{"formula": "Ca2SSe", "sg": "R-3m", "case": "+1.5% biaxial strain in the (0001) plane", "xc": "PET-OMAD-S (machine-learned potential)", "strain energy per atom [meV atom⁻¹]": 3.264, "mean biaxial stress (tension positive) [GPa]": 1.445}
{"formula": "La2SeF2Cl2", "sg": "R-3m", "case": "-2.4% uniaxial strain along [1-100]", "xc": "rVV10", "strain energy per atom [meV atom⁻¹]": 4.020, "longitudinal stress in uniaxial tension (+) or compression (−) [GPa]": -2.361}
{"formula": "Ca2AgO6I", "sg": "R3", "case": "+3% uniaxial strain along [1-100]", "xc": "DFT (PBEsol)", "strain energy per atom [meV atom⁻¹]": 3.793, "longitudinal stress in uniaxial tension (+) or compression (−) [GPa]": 2.879}
{"formula": "Mg₃HgS₄", "sg": "P-43m", "case": "+2% biaxial strain parallel to (110)", "xc": "MACE-MPA-0 (machine-learned potential)", "strain energy per atom [meV atom⁻¹]": 5.421, "mean biaxial stress (tension positive) [GPa]": 1.796}